## BaSi2O2N2 (space group Pbcn), Al on Si's site
r²SCAN with HSE06 band edges results
remark: further charges may be stable
trap level E_t − E_v (0/1-): 1.08 eV
trap depth E_c − E_t (0/1-): 3.36 eV